Calculated properties

dissociative ionization of gaseous OsO₂Cl₂ into OsOCl₂ + O⁺ + 2 e⁻ by electron impact; CCSD(T)//ωB97X-D3(BJ) (remark: not checked against measurements; some of this molecule's thresholds have a large triples correction); thermodynamic energy threshold E_thr at 0 K 18.24 eV
the gas-phase dissociative electron attachment e⁻ + Ir(acac)(chd) → Ir(acac)⁻ + chd, acac: acetylacetonato, chd: 1,3-cyclohexadiene; r²SCAN-D4//ωB97X-D3(BJ) (remark: not checked against measurements; a ground state's spin is unsure); thermodynamic energy threshold E_thr at 0 K 3.64 eV
reaction SnHBr₃(g) + e⁻ → SnBr₃⁻(g) + H(g); PBE0-D3(BJ)//ωB97X-D3(BJ) (remark: not checked against measurements); thermodynamic energy threshold E_thr at 0 K -1.25 eV
gas-phase dissociative ionization e⁻ + Ti(OMe)4 → Ti(OMe)3⁺ + OCH3 + 2 e⁻; r²SCAN-D4//ωB97X-D3(BJ) (remark: not checked against measurements); thermodynamic energy threshold E_thr at 0 K 10.45 eV
gas-phase dissociative electron attachment e⁻ + CoCl(tmeda) → CoCl⁻ + tmeda, tmeda: tetramethylethylenediamine; B2GP-PLYP-D3(BJ)//ωB97X-D3(BJ) (remark: not checked against measurements); thermodynamic energy threshold E_thr at 0 K 1.30 eV
the gas-phase ion-pair formation e⁻ + P2H4 → PH2⁺ + PH2⁻ + e⁻, parent molecule: diphosphane; B2GP-PLYP-D3(BJ)//ωB97X-D3(BJ) (remark: not checked against measurements); thermodynamic energy threshold E_thr at 0 K 11.03 eV
dissociative ionization of gaseous TaO(NH₂) into Ta(NH₂) + O⁺ + 2 e⁻ by electron impact; CCSD(T)//ωB97X-D3(BJ) (remark: not checked against measurements); thermodynamic energy threshold E_thr at 0 K 21.63 eV
SiCl₂ + F⁻ channel of DEA to gaseous SiFCl₂; PBE0-D3(BJ)//ωB97X-D3(BJ) (remark: not checked against measurements); thermodynamic energy threshold E_thr at 0 K 1.41 eV
gas-phase ion-pair formation e⁻ + Mo(NtBu)(NH2) → Mo(NtBu)⁺ + NH2⁻ + e⁻; B2GP-PLYP-D3(BJ)//ωB97X-D3(BJ) (remark: not checked against measurements; spin-contaminated); thermodynamic energy threshold E_thr at 0 K 9.42 eV
the gas-phase dissociative electron attachment e⁻ + Rh(Me-amd)(C2H4) → Rh(C2H4) + Me-amd⁻, Me-amd: N,N'-dimethylacetamidinato; r²SCAN-D4//ωB97X-D3(BJ) (remark: not checked against measurements); thermodynamic energy threshold E_thr at 0 K 1.60 eV
WSCl₂ + Cl⁻ channel of DEA to gaseous WSCl₃; ωB97M-V//ωB97X-D3(BJ) (remark: not checked against measurements; a ground state's spin is unsure); thermodynamic energy threshold E_thr at 0 K 0.19 eV
formation of the TiHCl⁺/Cl⁻ ion pair in electron collisions with free TiHCl₂ molecules; B2GP-PLYP-D3(BJ)//ωB97X-D3(BJ) (remark: not checked against measurements); thermodynamic energy threshold E_thr at 0 K 8.97 eV
the gas-phase dissociative ionization e⁻ + SnFBr3 → SnBr3 + F⁺ + 2 e⁻; CCSD(T)//ωB97X-D3(BJ) (remark: not checked against measurements); thermodynamic energy threshold E_thr at 0 K 21.95 eV
the gas-phase dissociative electron attachment e⁻ + AlMe2(OiPr) → AlMe2⁻ + OiPr; ωB97M-V//ωB97X-D3(BJ) (remark: not checked against measurements); thermodynamic energy threshold E_thr at 0 K 4.21 eV
reaction BCl₂(NSi₂H₆)(g) + e⁻ → BCl(NSi₂H₆)⁺(g) + Cl(g) + 2e⁻; B2GP-PLYP-D3(BJ)//ωB97X-D3(BJ) (remark: not checked against measurements); thermodynamic energy threshold E_thr at 0 K 11.18 eV
gas-phase dissociative electron attachment e⁻ + InMe2 → InMe⁻ + CH3; ωB97M-V//ωB97X-D3(BJ) (remark: not checked against measurements); thermodynamic energy threshold E_thr at 0 K 1.01 eV
gas-phase dissociative ionization e⁻ + InMe(NH3) → InMe + NH3⁺ + 2 e⁻; ωB97M-V//ωB97X-D3(BJ) (remark: not checked against measurements); thermodynamic energy threshold E_thr at 0 K 10.44 eV
gas-phase NH₂⁺ formation via e⁻ + GaCl₂(NH₂) → GaCl₂ + NH₂⁺ + 2e⁻; CCSD(T)//ωB97X-D3(BJ) (remark: not checked against measurements); thermodynamic energy threshold E_thr at 0 K 14.91 eV
the gas-phase dissociative ionization e⁻ + AuO → Au⁺ + O + 2 e⁻; r²SCAN-D4//ωB97X-D3(BJ) (remark: not checked against measurements; includes a large, rough spin-orbit shift); thermodynamic energy threshold E_thr at 0 K 12.25 eV
dissociative electron capture by gaseous CH₂FCF₂ to form the CF₂⁻ anion and neutral CH₂F, parent molecule: 1,1,2-trifluoroethyl radical; CCSD(T)//ωB97X-D3(BJ) (remark: not checked against measurements); thermodynamic energy threshold E_thr at 0 K 2.20 eV
reaction AsO₂(OH)(g) + e⁻ → AsO(OH)⁺(g) + O(g) + 2e⁻; r²SCAN-D4//ωB97X-D3(BJ) (remark: not checked against measurements); thermodynamic energy threshold E_thr at 0 K 13.43 eV
the gas-phase dissociative electron attachment e⁻ + SnHEt2 → SnHEt⁻ + C2H5; B2GP-PLYP-D3(BJ)//ωB97X-D3(BJ) (remark: not checked against measurements); thermodynamic energy threshold E_thr at 0 K 0.55 eV
gas-phase dissociative ionization e⁻ + WO(NMe2) → W(NMe2) + O⁺ + 2 e⁻; r²SCAN-D4//ωB97X-D3(BJ) (remark: not checked against measurements); thermodynamic energy threshold E_thr at 0 K 21.48 eV
gas-phase dissociative ionization e⁻ + GePhCl3 → GePhCl2⁺ + Cl + 2 e⁻; PBE0-D3(BJ)//ωB97X-D3(BJ) (remark: not checked against measurements); thermodynamic energy threshold E_thr at 0 K 11.12 eV
gas-phase dissociative electron attachment e⁻ + SiF3(NMe2) → SiF3⁻ + NMe2; ωB97M-V//ωB97X-D3(BJ) (remark: not checked against measurements); thermodynamic energy threshold E_thr at 0 K 2.03 eV
reaction NHF(g) + e⁻ → NF⁺(g) + H(g) + 2e⁻; B2GP-PLYP-D3(BJ)//ωB97X-D3(BJ) (remark: not checked against measurements); thermodynamic energy threshold E_thr at 0 K 15.37 eV
dissociative electron attachment to gas-phase Zr(NCO)₄ forming NCO⁻ and Zr(NCO)₃; r²SCAN-D4//ωB97X-D3(BJ) (remark: not checked against measurements); thermodynamic energy threshold E_thr at 0 K 1.72 eV
gas-phase dissociative electron attachment e⁻ + Si(nPr)(OMe)2 → Si(OMe)2 + nPr⁻; B2GP-PLYP-D3(BJ)//ωB97X-D3(BJ) (remark: not checked against measurements); thermodynamic energy threshold E_thr at 0 K 1.67 eV
dissociative attachment (e + BaBr → Ba + Br⁻, gas phase); B2GP-PLYP-D3(BJ)//ωB97X-D3(BJ) (remark: not checked against measurements); thermodynamic energy threshold E_thr at 0 K 0.93 eV
C₂F + F⁻ channel of DEA to gaseous C₂F₂, parent molecule: difluoroacetylene; B2GP-PLYP-D3(BJ)//ωB97X-D3(BJ) (remark: not checked against measurements); thermodynamic energy threshold E_thr at 0 K 2.03 eV
formation of the SiHI⁺/H⁻ ion pair in electron collisions with free SiH₂I molecules; ωB97M-V//ωB97X-D3(BJ) (remark: not checked against measurements); thermodynamic energy threshold E_thr at 0 K 10.43 eV
dissociative ionization of gaseous SnFI₃ into SnFI₂ + I⁺ + 2 e⁻ by electron impact; PBE0-D3(BJ)//ωB97X-D3(BJ) (remark: not checked against measurements); thermodynamic energy threshold E_thr at 0 K 12.67 eV